{"compound": "Q³ α-cristobalite SiO₂(101) surface (4.9 SiOH nm⁻²)", "system": "band of the C-H stretch of CH bonded to two C and Ir (mixed with the antisymmetric C-H stretch of CH2 bonded to two C; 5 modes per cell) at the reacting site after the step O-H* + Ir(EtCp)(cod) → O-Ir(cod)* + EtCpH (cod = 1,5-cyclooctadiene), supercell cross-section 1.6 nm²", "method": "GGA-PBEsol", "remark": "not checked against measurements; another conformer than in r2SCAN+rVV10; the product may have lower forms", "IR band intensity per simulation cell (electric field along the surface normal) [km/mol]": 8.9}